At the ωB97M-V//ωB97X-D3(BJ) level, gaseous La(vinyl)3 (name: trivinyllanthanum) shows a carbon 2p content of the orbital vacated by vertical electron removal of 65 %, a lanthanum 5d content of the orbital vacated by vertical electron removal of 11 %, a hydrogen 1s content of the orbital vacated by vertical electron removal of 10 %, a carbon 2s content of the orbital vacated by vertical electron removal of 9 % and a root-mean-square radius of the orbital emptied on vertical ionisation of 2.1 Å.